Simulation summary

We ran RPBE//rev-vdW-DF2 on hydrogen atom transfer from adsorbed AlH(N(CH3)2) to the W(110) surface leaving adsorbed Al(N(CH3)2) (remark: this method puts whole depositions too far uphill) and found that its reaction energy at infinite separation of the adsorbed species is -0.22 eV.
When the reaction O-H* + Ru(tmm)(CO)3 → O-Ru(CO)3(tmm·H)* (Ru(tmm)(CO)3 = tricarbonyl(trimethylenemethane)ruthenium) on a-Ta2O5 with a surface OH coverage of 4.7 per nm² (1.27 nm² cell) is calculated with HSE06-D3(BJ)//r²SCAN+rVV10 (remark: not checked against measurements; one patch of a glass that a learned potential made; the slab has a lower form), the reaction energy from the separated reactants to the adsorbed products is -0.97 eV.
When SiF* → F* + Si* on Ir(211) is calculated with r²SCAN+rVV10//rev-vdW-DF2 (remark: not checked against measurements), the reaction energy at infinite separation of the adsorbed species is 1.29 eV.
When the reaction SiHF* → SiH* + F* on Si-terminated PtSi(011) (axes b < a < c) is calculated with rev-vdW-DF2 (remark: not checked against measurements), the reaction energy at infinite separation of the adsorbed species is -0.38 eV.
We ran HSE06-D3(BJ)//r²SCAN+rVV10 on the reaction Mo(cht)(CO)3 → Mo(cht)(CO)2* + CO (Mo(cht)(CO)3 = tricarbonyl(cycloheptatriene)molybdenum) at a full inhibitor layer of (dimethylamino)trimethylsilane (bound by SiMe3(NMe2) + H* → SiC3H9* + C2H7N; 2.8 per nm²) on a-SiO2 with a surface OH coverage of 4.1 per nm² (1.45 nm² cell) (remark: not checked against measurements; a spectator ligand has slipped on or left its metal; one patch of a glass that a learned potential made; the slab has a lower form) and found that its reaction energy from the separated reactants to the adsorbed products is 2.08 eV.
We ran optB88-vdW//r²SCAN+rVV10 on the reaction BuPO3H2 → O2P(OH)Bu* + H* (by O-H scission; BuPO3H2 = butylphosphonic acid) on amorphous MoO3 with an OH density of 4.1 nm⁻², as a model of native Mo oxide (1.46 nm² cell) (remark: not checked against measurements; one patch of a glass that a learned potential made; the path is probably at a poor site) and found that its reaction energy from the separated reactants to the adsorbed products is -1.52 eV.
When the reaction C2H2* → 2 CH* on Si-terminated MnP-type RhSi(011) (axes b < a < c) is calculated with optB88-vdW//rev-vdW-DF2 (remark: not checked against measurements), the reaction energy at infinite separation of the adsorbed species is 1.77 eV.
We ran r²SCAN+rVV10//rev-vdW-DF2 on the reaction SiFI* → SiF* + I* on Si-terminated Mo3Si(110) (remark: not checked against measurements) and found that its reaction energy at infinite separation of the adsorbed species is -0.11 eV.
We ran optB88-vdW//rev-vdW-DF2 on the reaction Si2H6* + Cl* → SiH3SiH2* + HCl* on Si-terminated C54-TiSi2(111) (remark: not checked against measurements) and found that its reaction energy at infinite separation of the adsorbed species is 0.70 eV.
We ran rev-vdW-DF2 on CH3Cl(ads) → CH3(ads) + Cl(ads) on TiN(100) with mixed N/Ti termination (remark: not checked against measurements) and found that its reaction energy at infinite separation of the adsorbed species is -1.43 eV.
We ran rev-vdW-DF2 on the reaction ring-C6* → chain-C6* on Si-terminated IrSi(011) (axes b < a < c) (chain-C6: a chain of bare carbon atoms, ring-C6: a ring of bare carbon atoms) (remark: not checked against measurements) and found that its reaction energy at infinite separation of the adsorbed species is 0.02 eV.
We ran RPBE//rev-vdW-DF2 on the reaction SiClCH3* → SiCH3* + Cl* on Si-terminated tetragonal WSi2(112) (remark: not checked against measurements) and found that its reaction energy at infinite separation of the adsorbed species is -0.39 eV.